Computed values

r²SCAN run on Ca2ScIr4Ge3 (space group P-4m2) finished: ρλ figure of merit along the worst transport axis = 32.9 ×10⁻¹⁶ Ω m²
r²SCAN run on Au4Al (space group Cmmm) finished: ρλ figure of merit along the worst transport axis = 11.9 ×10⁻¹⁶ Ω m²
r²SCAN+rVV10 run on RbNbSe3 (space group Cmc2_1) finished: ρλ figure of merit along the worst transport axis = 607 ×10⁻¹⁶ Ω m²
r²SCAN run on YbPtIn (space group P-62m) finished: ρλ figure of merit along the worst transport axis = 21.9 ×10⁻¹⁶ Ω m²
r²SCAN run on Fe2Ni5Pt2 (space group C2/m) finished: ρλ figure of merit along the worst transport axis = 15.1 ×10⁻¹⁶ Ω m², transport spin polarization = 61 %
r²SCAN+rVV10 run on Ba2Cd (space group I4/mmm) finished: ρλ figure of merit along the worst transport axis = 23.7 ×10⁻¹⁶ Ω m²
r²SCAN run on La5Ni2Sb (space group I4/mcm) finished: ρλ figure of merit along the worst transport axis = 35.0 ×10⁻¹⁶ Ω m², transport spin polarization = 0.0 %
r²SCAN run on ordered Mg7Ga0.5Al0.5 (space group P-6m2) finished: ρλ figure of merit along the worst transport axis = 13.9 ×10⁻¹⁶ Ω m²
r²SCAN run on Ca2Pt6P (space group C2/m) finished: ρλ figure of merit along the worst transport axis = 21.4 ×10⁻¹⁶ Ω m²
r²SCAN run on Zn5Ga (space group Amm2) finished: ρλ figure of merit along the worst transport axis = 12.5 ×10⁻¹⁶ Ω m²
r²SCAN run on Mg5TiRh6 (space group Cmmm) finished: ρλ figure of merit along the worst transport axis = 11.8 ×10⁻¹⁶ Ω m²
r²SCAN run on TaNb6Pd (space group I4/mmm) finished: ρλ figure of merit along the worst transport axis = 16.6 ×10⁻¹⁶ Ω m²